We ran rev-vdW-DF2 on a free-standing 2D crystal of MnFeTe2 (P-4m2) (2-layer-thick film) and found that its WF is 4.5 eV.